First-principles data

Within HLE16, Li2BaSiO4 (barium lithium orthosilicate) in I-42m (keeping the Li2BaGeO4 lattice) is found to have a mean electron effective mass of 0.62 m_e. C13H17Br2N5O2Pt in P-1 was studied in HSE06+D3(BJ) (remark: doubtful: the cell isn't fully relaxed), where its mean electron effective mass equals 4.11 m_e. Within PBEsol, Rb2GeBr4 in I4/mmm is found to have a mean electron effective mass of 0.17 m_e. Within rev-vdW-DF2, H3PO4 (orthophosphoric acid) in Cm is found to have a mean electron effective mass of 0.50 m_e.